First-principles data

When polar orthorhombic (Pca21) HfO2 with La on 6.25% of the cation sites and compensating vacancies on 1.56% of the O sites ((001) film at -3% biaxial strain, one quasi-random Hf30La2O63 cell, uniform polarization reversal through the tetragonal structure) is calculated with r2SCAN (remark: the same calculation in r2SCAN+rVV10 missed its lab check; the tetragonal structure is distorted; real films switch at far lower fields), the forward-switching intrinsic E_c, from the steepest gradient of the energy–polarization path is 21.5 MV/cm and the theoretical intrinsic coercivity from the steepest slope of the polarization-reversal path, backward is 12.6 MV/cm.
We ran LAK on r2SCAN geometries on crystalline InGaZnO4 (R3m) at a substitutional As doping level of 1.4×10²¹/cm³ (Zn-site fraction 11.1%) (crystal with Ga and Zn in separate layers, periodic array of neutral dopants, at the undoped r2SCAN lattice, site symmetry 1, no spin-orbit coupling) (remark: not checked against measurements; another form is close in energy, and other methods may prefer it) and found that its rms electron–impurity matrix element times supercell volume at momentum transfer 0.73 Å⁻¹, 1.51 eV from the band edge is 91 eV Å³.
We ran ωB97X-D3(BJ) on the activated complex of the insertion SiH3N(CH3)2(g) + GeH2(g) → CH3N(CH3)SiH2GeH3(g) (singlet path) and found that its unsigned imaginary frequency ν_i is 90 cm⁻¹, its length of the additional Si-H bond between the two reactants is 2.11 Å, its Mayer bond order (MBO) of the additional Si–H bond linking the reactants is 0.20 and its Σq_Hirshfeld (atoms of reactant 1) is 0.08 e.
When the reaction HCOOH* → CHOH* + O* on Ru(0001) precovered with 1.3 cod per nm² (1.59 nm² cell, cod: 1,5-cyclooctadiene) is calculated with rev-vdW-DF2 (remark: this method missed its lab check on clean surfaces' barriers; any barrier to entering the layer is left out), the transition-state level on the energy profile, with the gas-phase reactant as zero is -0.12 eV.